First-principles data

compound & symmetry & theory & remark & formation energy [eV atom⁻¹] & expt. \\
\hline
SrAgZnAl2 & Imm2 & DFT (PBEsol) & - & -0.24 & - \\
Al2InB2As5 & Cm & DFT (PBEsol) & - & -0.05 & - \\
tetragonal Mn₂C & I4/mcm & DFT (r2SCAN) & - & 0.27 & - \\
HfRu3N4 & Pm-3m & SOGGA & - & -0.04 & - \\
TiPSe & Immm & WC & doubtful: it includes the strain energy of another functional's geometry & -1.05 & - \\
orthorhombic NbRu & Pmmn & WC & doubtful: it includes the strain energy of another functional's geometry & 0.08 & - \\
tetragonal Li₂Be₂PBi & P4mm & hybrid DFT (HSE06) & - & -0.31 & - \\
orthorhombic NaNbS₃ & Amm2 & PET-OMAD-S (machine-learned potential) & - & -0.89 & - \\
orthorhombic GaAlBSb₃ & Imm2 & PBEsol+D3(BJ)-ATM & - & 0.22 & - \\
rhombohedral SnSb₂S₂Te₂ & R3m & rVV10 & - & -0.28 & - \\
hexagonal Co₂Ir & P6̄m2 & DFT (r2SCAN) & not the ground state; doubtful & 0.03 & - \\
hexagonal NaCdP & P6₃/mmc & DFT (PBEsol) & - & -0.27 & - \\
tetragonal BaAuP & I4₁md & DFT (r2SCAN) & - & -1.01 & - \\
rhombohedral ScAs₃Se₆ & R3m & SCAN & doubtful: it includes the strain energy of another functional's geometry & -0.55 & - \\
2H delafossite AuAlO₂ & - & LAK & - & -2.14 & - \\
tetragonal Hg₃Zn₄S₇ & I4̄m2 & DFT (PBEsol) & - & -0.52 & - \\
hexagonal Zr₃Pb & P6₃/mmc & hybrid DFT (HSE06) & - & -0.21 & - \\
tetragonal Zn₃SnSeTe₃ & P4/mmm & hybrid DFT (HSE06) & - & -0.28 & - \\
trigonal WSnS₂Se₂ & P3̄m1 & hybrid DFT (HSE06) & doubtful: it includes the strain energy of another functional's geometry & -0.30 & - \\
tetragonal Ag₂ZnZrTe₄ & I4̄ & hybrid DFT (HSE06) & - & -0.51 & - \\
rhombohedral LaMnCo₂ & R3̄m & optB86b-vdW & doubtful: it includes the strain energy of another functional's geometry & 0.10 & - \\
orthorhombic Cu₂SnSTe₂ & Cmc2₁ & DFT (PBEsol) & - & -0.15 & - \\
rhombohedral SrBi₂Al₂O₇ & R32 & MACE-MPA-0 (machine-learned potential) & - & -2.38 & - \\
orthorhombic CaMoO₄ (calcium molybdenum oxide) & Cmcm & DFT (LDA) & doubtful: it includes the strain energy of another functional's geometry & -2.80 & CaMoO4 (I41/a): formation enthalpy -369.5 kcal/mol (298 K) \\
K2NiF4-type Sr₂VO₄ & - & DFT (r2SCAN) & - & -3.05 & - \\
rhombohedral Nb₂GaC (niobium gallium carbide) & R3̄m & vdW-DF2 & - & -0.40 & - \\
VCo3Zn2 & P4/mmm & RPA@r2SCAN & doubtful: it includes the strain energy of another functional's geometry & -0.04 & - \\
orthorhombic Cd₂MgS₃ & Imm2 & DFT (PBEsol) & - & -0.88 & - \\
monoclinic Al₄N₃P & Cm & DFT (r2SCAN) & - & -1.19 & - \\
orthorhombic Eu₂NiPdZn₂Al₄ & Amm2 & hybrid DFT (HSE06) & - & -0.47 & - \\
monoclinic Mg₂Cd₃ZnO₆ & C2 & DFT (PBEsol) & - & -1.55 & - \\
cubic ZrAuGa & F4̄3m & rSCAN & - & -0.64 & - \\